attack of aqueous F⁻, accompanied by NH4⁺, that breaks the Si–Si bond of the Si cluster model SiF3-SiH3, 3 more waters included explicitly, 1 mol dm⁻³ etchant with its components already associated, proceeds associatively; ωB97M-V/C-PCM//B3LYP-D4 (remark: this method missed its lab check); Gibbs energy barrier at 25 °C (largest rise from the reactants or any minimum reached first): 85.5 kJ/mol; log10 of the Eyring rate per bond in s⁻¹ (25 °C, 1 mol/L of preassociated etchant): -2.2
bare rutile GeO2(110), etch step CF4(g) → CF3 (on 1 O) + F (on 1 Ge) (CF4 breaking its C-F bond), 1.07 nm² cell; r²SCAN+rVV10 (remark: sensitive to the slab's thickness; charges from the smooth valence density); total Bader charge of the atoms that came from the gas (at the transition state): 0.05 e; total Bader charge of the atoms that came from the gas (with the products adsorbed): -0.14 e
amorphous-phase Al3O3N, reaction Al-N + NH3 → Al-NH2 + H-N of one molecule with one Al-N bond, at one 2.04 Å bond picked for a low transition state, with the attacked Al bonded to 1 O and 3 N, and the leaving N to 4 Al at angles of 107°, 110° and 112° to the bond, at the transition state; r²SCAN+rVV10 (remark: a learned potential made the glass; other bonds change too); imaginary wavenumber with the rest of the glass held still: 490 cm-1; distance from the attacked Al to the leaving N: 3.49 Å; distance from the attacked Al to the molecule's N: 1.84 Å; distance from the molecule's N to the transferred H: 1.24 Å; distance from the leaving N to the transferred H: 1.30 Å
reaction Pt(acac)2(g) + 19 O3(g) → Pt(s) + 6 CO2(g) + 4 CO(g) + 19 O2(g) + 7 H2O(g), acac: acetylacetonate; optB88-vdW//rev-vdW-DF2 (remark: this method missed its lab check, putting depositions too far uphill); electronic reaction energy: -61.38 eV; reaction free energy with each gas at 1 bar (200 °C): -72.78 eV; reaction free energy with each gas at 1 bar (300 °C): -75.14 eV; reaction free energy with each gas at 1 bar (400 °C): -77.45 eV
HfZrO4 (Pc), W_{Hf}–H_{i} center, polar orthorhombic phase, Hf and Zr in alternate (001) planes, charge -1, spin 1, about C1 symmetry, nucleus: W with 1 H at 1.70 Å and 6 O at 2.05 to 2.20 Å, part of the defect and with the most spin; DD-PBE0 on HSE06 geometries; net spin on the atom (in its Voronoi cell): 1.442 electrons
GaAl3P4 (P-43m), Au_{Ga} center, ordered phase of the alloy; r²SCAN with HSE06 band edges; highest stable charge: 1 e; lowest stable charge: -2 e
hydroxylated α-Al2O3(0001) with 15.3 bridging OH per nm², reaction O-InMe2* + H2O → O-InMe(OH)* + CH4 (co-reactant's ligand exchange; following O-H* + InMe3 → O-InMe2* + CH4; the grafted In is bonded to one O and one OH of the surface), in-plane supercell area of 1.37 nm²; r²SCAN+rVV10; highest occupied level of the slab (after the step, with any gaseous product gone, relative to vacuum): -5.47 eV; lowest unoccupied level of the slab (after the step, with any gaseous product gone, relative to vacuum): -0.98 eV; change in the cell's outward dipole (after the step, with any gaseous product gone, from the surface before the step): -0.11 e Å
4H-SiC (P63mc), arsenic-for-silicon substitution paired with a vanadium-for-silicon substitution, 4H polytype, charge +1, spin 1/2, on the hexagonal site of Si and the quasi-cubic site of Si, about Cs symmetry, nucleus: Si with 4 C at 1.87 to 1.89 Å, 3.11 Å from the atom with the most spin, mean of 2 alike; DD-PBE0 on HSE06 geometries (remark: the isotropic part lacks core polarization); isotropic ²⁹Si hyperfine coupling a: -10.9 MHz; axial ²⁹Si hyperfine coupling b (A∥ = a + 2b): -0.79 MHz
wurtzite ZnO with Na on 8.33% of the cation sites and Sc on 8.33% of the cation sites, stress-free, one quasi-random Zn40Na4Sc4O48 cell; GGA-PBEsol (remark: not checked against measurements); lattice constant a: 3.286 Å; lattice constant c: 5.205 Å
amorphous mixed oxide of indium, gallium and zinc in the atomic proportions 2:3:1, O atom (neighbours Zn at 1.89 Å (which has 4 O), In at 2.04 Å (4 O), In at 2.20 Å (6 O)), pristine structure from quench run 3; r²SCAN ΔSCF (remark: not checked against measurements; a learned potential made the glass); core-level O 1s binding-energy shift (relative to its element's mean in the defect-free film): -0.83 eV
polar tetragonal (P4mm) PbTiO3(001) slab between the (001) faces of two short-circuited iridium electrodes, N = 16 cation planes, terminations TiO2 (bottom) and PbO (top), Ir electrodes, fcc, in-plane lattice set by the film, sharp interfaces, single domain, P toward the top interface; r²SCAN+rVV10 (remark: not checked against measurements); out-of-plane electric field in the film (negative if it opposes the polarization): 0.8 MV/cm
a single O adatom on Re(0001); RPBE (remark: the same calculation in r2SCAN+rVV10 missed its lab check on barriers); hopping diffusion barrier in the easiest direction: 0.777 eV
Zn segregated to the Σ3 (112)[1-10] coherent twin STGB in body-centred cubic W, substitutional at W site, 1.36 solute atoms/nm²; r2SCAN meta-GGA; shortest Zn-W distance: 2.70 Å; Bader charge of the Zn solute: -0.07 e; expansion normal to the boundary, relative to the clean one: -0.02 Å
tetragonal BaTiO3 (P4mm), Ag on Ti's site; HSE06 hybrid DFT (remark: the perfect host is probably unstable at 0 K; less sure for a partly filled d or f shell; a charge may not be stable; the host's gap is unsure); transition level above valence band (+1/0): 0.38 eV; transition level below conduction band (+1/0): 2.97 eV; transition level above valence band (0/-1): 0.44 eV; transition level below conduction band (0/-1): 2.90 eV
monoclinic Ga2O3, Li_{Ga}–H_{i} center, Ga site type: 4 × O at mean 1.84 Å, spin polarization 2 μB at q = +1 and 1 μB at q = 0; HSE06 + one-dimensional multiphonon theory (remark: the carrier changes its orbital on the way; from an extrapolated curve; other routes probably dominate; such values missed their lab check badly, and real capture can be far faster); direct multiphonon capture cross-section at 300 K (electron capture at charge +1): 8.5e-23 cm²; direct multiphonon capture cross-section at 150 K (electron capture at charge +1): 1.1e-23 cm²; direct multiphonon capture cross-section at 450 K (electron capture at charge +1): 7.7e-22 cm²; direct multiphonon capture coefficient at 300 K (electron capture at charge +1): 1.9e-15 cm³/s; activation energy of the capture cross-section near 300 K (electron capture at charge +1): 0.12 eV
freestanding anatase-phase (I41/amd) TiO2 nanosheet with (101) faces and 6 cation layers, 2×1 cell with bare faces: 1 Ce substituted for Ti, 39 Å² cell, dopant layer = outermost cation layer; r²SCAN on r²SCAN+rVV10 geometries (remark: not checked against measurements); solution energy (taking up fluorite CeO2 and giving off rutile TiO2): 1.062 eV per Ce; change on doping in the vacuum-level step (face near the dopants minus far face): -1.47 eV
antipolar orthorhombic (Pbca) ZrO2, clamped to the polar phase's (101) plane at +3% biaxial strain, in its own lowest orientation; r²SCAN+rVV10; mean Bader charge of Zr: 2.69 e; mean Bader charge of O: -1.35 e
dissociation of adsorbed N2H4 into 2 adsorbed NH2 on Mo(321) with 1.2 preadsorbed C6H6 per nm², in-plane cell area 1.67 nm²; rev-vdW-DF2 (remark: not checked against measurements); reaction energy (each species adsorbed separately): -3.53 eV
GeTe (R3m), polar rhombohedral structure, in biaxial tension in (11-20), equal strains in the plane, free along its normal; GGA-PBEsol (remark: not checked against measurements; in r2SCAN an instability sets in before the peak); ideal biaxial strength (first peak of the true stress): 5.12 GPa; engineering biaxial strain at the peak stress: 14 %
phosphorus substituting for silicon with added hydrogen close to the interface between Si4O5N2 and Si(001), 3.5 Å on the silicon side of interface no. 1; HISS (remark: one site in one model; not checked against measurements); binding energy (positive if bound) relative to a free H atom (charge +1 before and after): 0.95 eV
a shorted capacitor of tetragonal (P4mm) KNbO3 (001) between Pt(001) electrodes, 16 cation planes thick, ending in NbO2 below and KO above, fcc Pt strained to fit the film, abrupt single-domain model, polarized toward the top interface, planes counted from the interface that the polarization points away from; r²SCAN+rVV10 (remark: not checked against measurements); density of states at the Fermi level in cation plane 13: 0.0039 per eV per cation; density of states at the Fermi level in cation plane 14: 0.00011 per eV per cation; density of states at the Fermi level in cation plane 15: 0.046 per eV per cation; density of states at the Fermi level in cation plane 16: 0.019 per eV per cation
wurtzite-phase Al0.67Sc0.33N(0001) layer between two platinum (111) contacts held at the same potential, 8 cation planes thick, ordered alloy with zigzag chains of the rarer cation, fcc Pt strained to fit the film, abrupt single-domain model, with Ti in place of the metal of the electrode's first plane at its top interface, polarized toward the top interface, planes counted from the interface that the polarization points away from; r²SCAN+rVV10 (remark: not checked against measurements; an electrode reconstructed); mean cation Bader charge in cation plane 1: 2.23 e; mean cation Bader charge in cation plane 2: 2.23 e; mean cation Bader charge in cation plane 3: 2.23 e; mean cation Bader charge in cation plane 4: 2.23 e; mean cation Bader charge in cation plane 5: 2.23 e; mean cation Bader charge in cation plane 6: 2.23 e
free-standing rs-ZnO(100) (bulk space group Fm-3m, thickness of 8 cation layers), 2 by 2 cell, each surface having taken up 2 H2O for every 36 Å²; one-shot HSE06 on r²SCAN+rVV10 orbitals and geometries (remark: not checked against measurements); energy relative to the bulk wurtzite (P63mc) phase and free H2O at 0 K: 289.7 meV per cation; energy of the crystal that it was cut from relative to the bulk wurtzite (P63mc) phase: 256.7 meV per cation
amorphous In-Ga oxide (In:Ga = 1:2), O atom (bonded to 1 In and 2 Ga at 1.81 to 2.20 Å) (the higher in coupling of 2 such), defect-free, quenched sample 6; HSE06 on r²SCAN geometries (remark: such values missed their lab check; a learned potential made the glass); quadrupole coupling C_Q of ¹⁷O: 6.72 MHz